| Formula | Symmetry | Case | Theory | Remark | Result | lab value |
|---|---|---|---|---|---|---|
| Al2NP | Pmn21 | - | r2SCAN+D4 | doubtful | conduction-band effective mass 0.36 m_0 | - |
| MgZr3Pt2AuAl2 | Amm2 | - | PBEsol | - | formation energy per atom -0.8 eV/atom | - |
| ordered Si₀.₅Ge₀.₅ | #51 | - | HSE06 | - | calculated energy gap 0.9 eV | Si0.5Ge0.5 (alloy, amorphous): optical gap = 1.43 eV (film, hydrogenated a-Si,Ge:H, about 50 at.% Ge, magnetron sputtered, Tauc plot) |
| L12 TiAl3 | Pm-3m | -0.5% uniaxial strain along [110] | vdW-DF3-opt1 | without LO-TO splitting | ω_max(Γ) 352 1/cm | - |
| TaW₄ | #87 | - | HSE06 | - | calculated energy gap 0.0 eV | - |
| BaSb | #189 | - | r2SCAN+SOC | doubtful: it includes the strain energy of another functional's geometry | formation energy per atom -1.2 eV/atom | - |
| Pd₄Ni | #139 | - | MACE-MPA-0 (machine-learned potential) | - | formation energy per atom 0.0 eV/atom | - |
| La₃YIn₂Se₃S₃ | #8 | - | r²SCAN | - | volumetric mass density 5.361 g/cm^3; average nearest-neighbor distance 2.904 Å; cell length a 7.563 Å; b-axis lattice constant 12.89 Å; c 7.222 Å; β (conventional cell) 109.9 ° | - |
| Li₃NbTe₄ | #215 | - | r²SCAN | - | hole effective mass (harmonic mean over directions) 1.198 m_0 | - |
| HfSn₃O₈ | #10 | - | PET-OMat-S (machine-learned potential) | - | atomic volume 13 Å³/atom | - |
| Ta₃Mg | #123 | - | LDA | - | Debye temperature (elastic) 294.2 K | - |
| Ca₂PtIn | #123 | - | TPSS | doubtful | average band velocity magnitude at EF 6.376 10⁵ m/s | - |
| rock-salt tantalum(IV) carbide | - | -1% biaxial strain in the (110) plane | LDA (VWN) | - | electronic density of states near the Fermi level (within about 0.2 eV) 0.313 states/eV per atom; average band velocity magnitude at EF 9.428 10⁵ m/s | - |
| K3OI | Pm-3m | - | HSE06 | - | calculated energy gap 2.3 eV | - |
| Cd₄SnTe₅ | #71 | - | PBEsol | - | formation energy per atom -0.3 eV/atom | - |
| Si₃Al₅ | #65 | on the lattice of Ga3Al5 | HSE06 | doubtful: it relaxed to a cell whose proportions differ from the given one's by over 8% | calculated energy gap 0.0 eV | - |